Simulation summary

An O atom (bonded to 1 Ga and 2 Zn; to 1 In, 1 Ga and 2 Zn without the defect; 1.77 Å from the defect) at interstitial H (charge +1; as a hydroxyl; nearest metals Zn at 2.3 Å, Zn at 2.3 Å, In at 2.6 Å, Ga at 2.8 Å and In at 3.0 Å) in amorphous In-Ga-Zn-O (In:Ga:Zn = 2:1:1) was studied in LAK on r2SCAN geometries (remark: such values missed their lab check; a learned potential made the glass), where its ¹⁷O quadrupolar coupling constant C_Q equals 3.91 MHz.
An O atom (bonded to 2 In and 3 Zn; 3.42 Å from the defect) at an O vacancy (charge 0; the missing O was bonded to 1 In, 1 Ga and 1 Zn; nearest metals Ga at 1.5 Å, Zn at 1.7 Å, In at 2.1 Å, Ga at 2.8 Å and Ga at 3.3 Å) in InGaZnO4 (amorphous, low density, 5.53 g/cm³) was studied in r2SCAN meta-GGA (remark: such values missed their lab check; a learned potential made the glass), where its ¹⁷O quadrupolar coupling constant C_Q equals -1.54 MHz and its EFG tensor asymmetry equals 0.57.
An O atom (bonded to 1 In, 2 Ga and 1 Zn; 3.53 Å from the defect) at interstitial H (charge -1; as a hydroxyl; nearest metals Ga at 2.5 Å, Ga at 2.6 Å, Ga at 2.9 Å, Ga at 3.0 Å and Zn at 3.2 Å) in amorphous In-Ga-Zn oxide (In:Ga:Zn = 1:2:1) was studied in r2SCAN meta-GGA (remark: such values missed their lab check; a learned potential made the glass; metals trap two of the electrons, and in HSE06 such forms are almost never as stable as charge +1), where its ¹⁷O quadrupolar coupling constant C_Q equals -2.57 MHz and its EFG tensor asymmetry equals 0.21.
Within HSE06 on r2SCAN geometries, an O atom (bonded to 4 In at 2.10 to 2.31 Å) (the higher in coupling of 2 such) in a-In-Ga-O (cation ratio In:Ga = 3:1) (pristine structure from quench run 4) (remark: such values missed their lab check; a learned potential made the glass) is found to have a ¹⁷O quadrupolar coupling constant C_Q of -2.07 MHz.
An O atom (bonded to 1 In, 1 Ga and 2 Zn at 1.85 to 2.30 Å) in amorphous In-Ga-Zn oxide (In:Ga:Zn = 5:1:3) (defect-free, quenched sample 2) was studied in r2SCAN meta-GGA (remark: such values missed their lab check; a learned potential made the glass), where its ¹⁷O quadrupolar coupling constant C_Q equals 4.05 MHz and its EFG tensor asymmetry equals 0.42.
Within r2SCAN with semicore states, an O atom (bonded to 3 Ga at 1.82 to 1.86 Å) in glassy Ga2O3 (pristine structure from quench run 3) (remark: such values missed their lab check; a learned potential made the glass) is found to have a ¹⁷O quadrupolar coupling constant C_Q of 4.93 MHz.
An O atom (bonded to 3 In and 1 Ga at 1.92 to 2.37 Å) in amorphous In-Ga-Zn-O (In:Ga:Zn = 2:2:1) (pristine structure from quench run 4) was studied in HSE06 on r2SCAN geometries (remark: such values missed their lab check; a learned potential made the glass), where its ¹⁷O quadrupolar coupling constant C_Q equals 2.91 MHz.
An O atom (bonded to 3 In and 1 Zn at 1.95 to 2.29 Å) in amorphous In-Ga-Zn-O (In:Ga:Zn = 3:1:2) (pristine structure from quench run 7) was studied in HSE06 on r2SCAN geometries (remark: such values missed their lab check; a learned potential made the glass), where its ¹⁷O quadrupolar coupling constant C_Q equals -2.14 MHz.
An O atom (bonded to 1 In and 2 Ga; 3.19 Å from the defect) at interstitial H (charge -1; as a hydroxyl; nearest metals Zn at 2.6 Å, In at 2.6 Å, In at 2.7 Å, Ga at 3.0 Å and Ga at 3.1 Å) in amorphous In-Ga-Zn oxide (In:Ga:Zn = 1:3:2) was studied in LAK on r2SCAN geometries (remark: such values missed their lab check; a learned potential made the glass; metals trap two of the electrons, and in HSE06 such forms are almost never as stable as charge +1; the sign means little, as η is near 1), where its ¹⁷O quadrupolar coupling constant C_Q equals 2.59 MHz.
An O atom (of a hydroxyl; neighbours Zn at 1.98 Å (which has 4 O), Zn at 2.04 Å (4 O); H at 0.968 Å; 0.97 Å from the defect) at an O vacancy holding two H (charge +2; as one H on metal and a hydroxyl; the missing O was bonded to 2 Ga and 1 Zn; nearest metals Ga at 1.4 Å, Zn at 1.9 Å, Ga at 2.3 Å, Zn at 3.6 Å and Zn at 3.6 Å) in a-Ga-Zn-O (cation ratio Ga:Zn = 1:5) was studied in r2SCAN meta-GGA (remark: such values missed their lab check; a learned potential made the glass; includes a lasting rearrangement of the glass), where its ¹⁷O quadrupolar coupling constant C_Q equals -6.12 MHz and its EFG tensor asymmetry equals 0.37.
Within LAK on r2SCAN geometries, an O atom (bonded to 2 In and 2 Zn at 1.93 to 2.15 Å) in amorphous In-Zn oxide (In:Zn = 1:1) (defect-free, quenched sample 3) (remark: such values missed their lab check; a learned potential made the glass) is found to have a ¹⁷O quadrupolar coupling constant C_Q of 2.58 MHz.
Within HSE06 on r2SCAN geometries, an O atom (bonded to 1 In and 2 Ga; to 2 In and 1 Ga without the defect; 3.92 Å from the defect) at an O vacancy holding one H (charge -1; as H on metal; the missing O was bonded to 3 Ga; nearest metals Ga at 2.1 Å, Ga at 2.2 Å, Ga at 2.3 Å, Ga at 3.1 Å and Ga at 3.7 Å) in a-In-Ga-O (cation ratio In:Ga = 1:5) (remark: such values missed their lab check; a learned potential made the glass; metals trap two of the electrons, and in HSE06 such forms are almost never as stable as charge +1; includes a lasting rearrangement of the glass) is found to have a ¹⁷O quadrupolar coupling constant C_Q of 5.65 MHz.
An O atom (bonded to 1 In and 2 Ga; 2.67 Å from the defect) at interstitial H (charge -1; as H on metal; nearest metals Ga at 1.6 Å, In at 1.9 Å, Ga at 2.7 Å, In at 2.9 Å and Ga at 3.0 Å) in a-In-Ga-O (cation ratio In:Ga = 1:1) was studied in HSE06 on r2SCAN geometries (remark: such values missed their lab check; a learned potential made the glass; usually not the lowest form at this charge), where its ¹⁷O quadrupolar coupling constant C_Q equals 4.71 MHz.
An O atom (bonded to 4 In; 2.79 Å from the defect) at interstitial H (charge -1; as a hydroxyl; nearest metals In at 2.6 Å, In at 2.7 Å, In at 3.0 Å, In at 3.1 Å and In at 3.2 Å) in glassy In2O3 was studied in r2SCAN meta-GGA (remark: such values missed their lab check; a learned potential made the glass; it may ionize in a larger cell; metals trap two of the electrons, and in HSE06 such forms are almost never as stable as charge +1; includes a lasting rearrangement of the glass), where its ¹⁷O quadrupolar coupling constant C_Q equals 1.87 MHz and its EFG tensor asymmetry equals 0.70.